Computed values

We ran LAK on r2SCAN geometries on an H atom (of a hydroxyl; nearest O at 0.987 and 2.00 Å; its O has Zn at 2.01 Å (which has 4 O), In at 2.28 Å (6 O), In at 2.30 Å (5 O)) at interstitial H (charge +1; as a hydroxyl; nearest metals Zn at 2.4 Å, In at 2.6 Å, In at 2.7 Å, Zn at 2.9 Å and Zn at 3.0 Å) in amorphous InGaZnO4 (cooled at 3 K/ps) (remark: such values missed their lab check, which had only other elements; a learned potential made the glass) and found that its quadrupole coupling C_Q of ²H is 0.234 MHz and its field-gradient asymmetry η is 0.04.